Calculated properties

crystal	symmetry	system	theory	remark	result
TiPd2Zn	I4/mmm	V substituting for Ti, 1 in 8	PET-OMat-S (machine-learned potential)	-	substitutional energy 1.12 eV
Ta2CrB6	P6/mmm	neutral Cr vacancy, 36-atom cell, from the pure elements	DFT-LDA	doubtful: it includes the strain energy of another functional's geometry	formation energy 0.29 eV
Cu2SnS3 (dicopper tin trisulfide)	Fdd2, orthorhombic	(010) surface plane, slab thickness = 17.1 Å	HISS	-	theoretical electronic band gap 1.22 eV
Fe5 Sc1 Ta4(110) surface	P4/mmm, tetragonal	slab thickness = 4.3 Å	HSE06 hybrid DFT	-	theoretical electronic band gap 0.00 eV
Al2 Ta3(100) surface	P4/mbm, tetragonal	slab thickness = 6.9 Å	HISS+SOC	-	theoretical electronic band gap 0.00 eV
Ir1 Ni2(001) surface	I4/mmm, tetragonal	slab thickness = 10.3 Å	HSE12	-	density of states within about 0.2 eV of the Fermi energy 0.875 states/eV per atom
Co2 Ni1 Pd1(11-20) surface	P-6m2, hexagonal	slab thickness = 7.7 Å	DFT-LDA	doubtful: it includes the strain energy of another functional's geometry	surface energy 2.42 J/m2
Cl1 H1 Ni1 O1(010) surface	R3m, rhombohedral	slab thickness = 4.9 Å	DFT (PBEsol)	-	slab thickness between the outermost nuclei 3.712 Å; minimum atomic pair distance r_min 0.982 Å
Mo1 N4 Ta3	P2/m, monoclinic	-	r2SCAN meta-GGA	-	formation enthalpy -0.93 eV atom⁻¹
Ca2MnO4 (dicalcium manganate)	Cmce, orthorhombic	neutral point defect Va_O (6-fold site), 28-atom supercell, referenced to the pure elements	r2SCAN meta-GGA	not the ground state	formation energy 4.19 eV
MgC2 (magnesium dicarbide)	P42/mnm, tetragonal	point defect Se_Mg, 1 out of 16	PET-OMat-S (machine-learned potential)	-	substitutional energy 4.55 eV
PdCuZnAl	-	(110) film, about 11 Å thick, with In for the outermost Al	HSE06 hybrid DFT	-	E_vac − EF 4.50 eV